Simulation summary

crystal  symmetry  theory  elastic constant (C15) [GPa]
K2Pb(OH)6  R-3  DFT (r2SCAN)  -1.6